DFT results

| crystal | symmetry | functional | isotropic aggregate V_P [km/s] | isotropic aggregate V_S [km/s] | Debye temperature Θ_D from the average sound velocity [K] |
|---|---|---|---|---|---|
| NbTaSr2F14 | Pm, No. 6 | GGA-PBEsol | 4.240 | 2.326 | 327.6 |